Crystal  Space group  Method  Average distance between Pt and its 8 nearest neighbours [angstrom]
CoPtNi3Cu2Al7  #38  PBEsol  2.582
V2NiPt3Si6  #42  r²SCAN  2.497